* La2OSe2 (P2_1/c): DFT (r2SCAN) volume 26 Å³/atom
* NaY5W12O32 (P2/m): DFT (r2SCAN) electronic permittivity by r2SCAN 5.27
* Cs2ZrSnTe4 (P2/c): r²SCAN+rVV10 density 5.42 g/cm³, energy above competing phases 9 meV/atom, cohesive energy 3.64 eV/atom
* Hf6(CN2)C2N3 (P-3m1), (01-12) facet: DFT (r2SCAN) work function 3.2 eV
* Cs3Ti12Al2Sb6 (C2/m): r²SCAN+rVV10 largest atomic moment 0.63 μB, magnetisation 0.00 T, size of the spin polarisation at Fermi level 0.00 %, lead of parallel spins over the best other order -5 meV per magnetic atom
* Na3La(O2)3 (P1): hybrid DFT (HSE06) computed least direct gap 5.10 eV
* Cu19Sn20I (P3m1): r²SCAN+rVV10 volume 19 Å³/atom
* K2Li2TiO4 (P2_1/c): DFT (r2SCAN) density 2.65 g/cm³, energy above competing phases 18 meV/atom, cohesive energy 4.75 eV/atom
* Sc12V8C19 (R-3m): DFT (r2SCAN) formation energy -0.6 eV/atom
* Li8Mg (I4/mmm), (301) facet: DFT (r2SCAN) surface energy 0.5 J/m2
* LiBaLaWO6 (P2_1): hybrid DFT (HSE06) computed least direct gap 4.91 eV, density 7.04 g/cm³, energy above competing phases -2 meV/atom
* La12OCl34 (Pm): r²SCAN+U ΔSCF, scaled to measurement estimated energy of Ce³⁺'s lowest 4f-5d absorption 3.58 eV
* FeNi6Al (Fm-3m): DFT (r2SCAN) shear modulus 105 GPa, Young's modulus 270 GPa
* Al4Sn3Ta3S20 (P1): DFT (r2SCAN) volume 23 Å³/atom
* Cs2Sn2W3O12 (P2_13): hybrid DFT (HSE06) computed least direct gap 4.72 eV, computed band gap with spin-orbit coupling 4.56 eV
* Bi2Si3S9 (P6_3/m), (0001) facet: r²SCAN+rVV10 surface energy 0.2 J/m2
* Rb7Bi4Hf3TaO18 (Pm): DFT (r2SCAN) net magnetic moment 0.0 μB/atom
* NeSF6 (Cmcm): r²SCAN+rVV10 density 2.64 g/cm³, cohesive energy 2.77 eV/atom
* CuMg30AlO32 (P4/mmm): hybrid DFT (HSE06) computed band gap 3.6 eV
* Fe3Ge2O8 (Cmce): hybrid DFT (HSE06) computed band gap 0.9 eV
* NaLi2Sc5Co4 (P4/mmm): DFT (r2SCAN) volume 19 Å³/atom
* AlSi4C4N (Pmc2_1): DFT (r2SCAN) formation energy -0.5 eV/atom
* perovskite praseodymium gallate, (012) facet: DFT (r2SCAN) surface energy 1.4 J/m2
* MgNi2Sb (Fm-3m), (331) facet, ISPIN = 1: DFT (r2SCAN) (remark: perhaps lowered by a distortion) surface energy 0.9 J/m2
* Lu2Zn6Th2O6S7 (Amm2): DFT (r2SCAN) density 6.18 g/cm³, energy above competing phases 49 meV/atom, cohesive energy 5.20 eV/atom
* Mn3Pd5CuPb (Pmm2), (001) surface: RPBE adsorption energy of H by RPBE -0.10 eV
* Mn4Sb2O9 (P-1): r²SCAN+U shear modulus 52 GPa, Young's modulus 140 GPa
* Sr4YBi2AlO12 (P2_1/c): r²SCAN+rVV10 shear modulus 71 GPa, Young's modulus 183 GPa
* AgInSi2O6 (C2/c): hybrid DFT (HSE06) computed least direct gap 3.82 eV, density 5.17 g/cm³, energy above competing phases 28 meV/atom
* YCuO3 (Pbcm), ISPIN = 1: DFT (r2SCAN) density 5.52 g/cm³, cohesive energy 5.61 eV/atom
* ScSbO4 (Pnc2): r²SCAN+rVV10 net magnetic moment 0.0 μB/atom
* Ag3Al5S9 (P1), P_S: the study of a defect (r²SCAN, against HSE06's band edges, with one trapped carrier's self-interaction removed) defect's formation energy in mid-gap, under the growth that favours it -0.39 eV